revTPSS run on CuMnSb in No. 119, -4.5% strain along the [100] axis, no transverse cell relaxation finished: magnetization M = 0.0 μ_B/atom
LAK run on Co2RuAl in No. 225 finished: magnetization M = 1.2 μ_B/atom
DFT (PBE) run on Sr2RuNbO6 in No. 87 finished: magnetization M = 0.1 μ_B/atom
revPBE run on Ti2Sn2ReSe10, sheet finished: magnetization M = 0.0 μ_B/atom
DFT (r2SCAN) run on CaMn2Si2O8 in No. 1 finished: magnetization M = 0.6 μ_B/atom
WC run on TiCoCu2 in No. 47 finished: magnetization M = 0.1 μ_B/atom
WC run on MnZn3 in P4/mmm finished: magnetization M = 0.0 μ_B/atom
DFT (PBE) run on Mn3GeC2 in P63/mmc finished: magnetization M = 0.0 μ_B/atom
DFT (PBE) run on HfCoNiSi2 in I-4m2, +0.75% biaxial strain in the (100) plane finished: magnetization M = 0.2 μ_B/atom
DFT-LDA run on Co2PCl in R3m, at 4 GPa finished: magnetization M = 0.3 μ_B/atom
PBE+U run on CaGeV2O8 in C2/c finished: magnetization M = 0.0 μ_B/atom
DFT (PBEsol) run on InVO3 in Pnma finished: magnetization M = 0.4 μ_B/atom
WC run on ScTa3Fe8 in No. 156, in the ferromagnetic phase finished: magnetization M = 1.0 μ_B/atom
DFT (PBE) run on NbWV2O8 in P2/m, +0.75% uniaxial strain along [100] finished: magnetization M = 0.3 μ_B/atom
BLYP run on IrAu in Pm-3m finished: magnetization M = 0.0 μ_B/atom
DFT-LDA run on NbCrN2 in No. 123, +1.5% strain applied along the [100] axis finished: magnetization M = 0.6 μ_B/atom
WC run on Cu3Sn4O12 in No. 204 finished: magnetization M = 0.1 μ_B/atom
SCAN run on FeIr6Au in No. 123 finished: magnetization M = 0.5 μ_B/atom
AM05 run on Sr2HfRuO6 in I4/m finished: magnetization M = 0.2 μ_B/atom
HSEsol run on SrBiFeMnO6 in No. 146 finished: magnetization M = 0.8 μ_B/atom
DFT (PBE) run on Au4MnO4 in No. 121, +1.5% strain applied along the [001] axis finished: magnetization M = 0.1 μ_B/atom
RPBE run on MnGeO3 in No. 161, -3.6% (0001) biaxial strain, out-of-plane dimension fixed finished: magnetization M = 0.0 μ_B/atom
DFT (PBE) run on ScMn2Si2 in No. 57 finished: magnetization M = 0.6 μ_B/atom
DFT-LDA run on Fe5Co4Pd in P4/mmm finished: magnetization M = 2.1 μ_B/atom